In5P3As2 (Imm2) by GFN1-xTB (tight binding) (remark: without LO-TO splitting) → highest optical phonon frequency at Γ 345 1/cm
Au2Pd2In (C2/m) by optB88-vdW → density of states within about 0.2 eV of the Fermi energy 0.374 states/eV per atom
RuMnTe4 (P2/m) by r2SCAN+rVV10 → density 7.386 g/cc, average nearest-neighbor distance 2.659 Å, lattice parameter a 5.820 Å, b lattice parameter 3.895 Å, lattice parameter c 6.610 Å, β (conventional cell) 90.54 degrees
monoclinic Sc<sub>3</sub>SeS (P2/m, No. 10) by SevenNet-0 (machine-learned potential) → shear modulus (VRH average) 16.68 GPa, Young's modulus (Voigt–Reuss–Hill average) 45.17 GPa, ν<sub>H</sub> 0.354, longitudinal sound velocity v<sub>l</sub> (polycrystalline) 4.343 km s⁻¹, v<sub>t</sub> (polycrystal) 2.062 km s⁻¹, elastic Debye temperature θ<sub>D</sub> 251.0 K
monoclinic La<sub>2</sub>AgAuIn<sub>2</sub>Ga<sub>4</sub> (C2, No. 5) by r²SCAN → volume 22 Å^3/atom
trigonal W<sub>5</sub>Mo (P-3m1, No. 164) by SevenNet-0 (machine-learned potential) → volume 16 Å^3/atom
Y3HfZr2P6 (C2/m) by PET-MAD-S 1.6 (machine-learned potential) → bulk modulus B 103 GPa
trigonal CuSnSb (P3m1, No. 156) by HSEsol → calculated energy gap 0.0 eV